Simulation summary

| Formula | Case | Theory | Remark | Result |
|---|---|---|---|---|
| heavily doped BP (F-43m) with 1.56% substitution of B by Cd ([Cd] = 6.7×10²⁰ cm⁻³) | periodic neutral impurities, r2SCAN lattice of the undoped host, spin-orbit coupling neglected | r²SCAN | not checked against measurements; its carriers are neither clearly free nor bound; the valence band edge is ill-defined | calculated mean energy of the in-gap impurity band above the valence band maximum 0.17 eV; calculated onset of the in-gap impurity band (VBM set to zero) -0.02 eV; calculated top of the impurity band in the band gap, measured from the valence band maximum 0.40 eV; degree of filling of the impurity band in the forbidden gap 76 %; Cd character of the in-gap impurity band 13 %; fraction of the in-gap impurity band localized on the nearest neighbors of Cd 28 % |
| heavily sulfur-doped SiGe (F-43m, 1.5×10²¹ dopant atoms/cm³ on 6.25% of the silicon sites) | periodically doped ordered alloy, neutral dopants in the -43m-symmetric configuration, cell held at the pristine r2SCAN size and shape, no spin-orbit interaction | LAK on r²SCAN geometries | not checked against measurements; another form is close in energy, and other methods may prefer it; its carriers are neither clearly free nor bound | calculated mean energy of the in-gap impurity band above the valence band maximum 1.05 eV; calculated onset of the in-gap impurity band (VBM set to zero) 0.54 eV; calculated top of the impurity band in the band gap, measured from the valence band maximum 1.25 eV; degree of filling of the impurity band in the forbidden gap 99 %; S character of the in-gap impurity band 13 %; fraction of the in-gap impurity band localized on the nearest neighbors of S 44 % |